Calculated properties

## La₄CO₃ (Cmmm)
r2SCAN results
mean Bader basin volume (La): 20.9 Å³
mean Bader basin volume (C): 18.5 Å³
mean Bader basin volume (O): 14.2 Å³

## YZn₃P₃ (P6₃/mmc)
r2SCAN results
mean Bader basin volume (Y): 14.8 Å³
mean Bader basin volume (Zn): 14.4 Å³
mean Bader basin volume (P): 25.8 Å³

## Rb2BrF (P4/nmm)
r2SCAN+rVV10 results
mean Bader basin volume (Rb): 28.2 Å³
mean Bader basin volume (Br): 50.2 Å³
mean Bader basin volume (F): 17.2 Å³

## HoRuGa₃ (Pm3̄m)
r2SCAN results
mean Bader basin volume (Ho): 15.4 Å³
mean Bader basin volume (Ru): 19.7 Å³
mean Bader basin volume (Ga): 16.9 Å³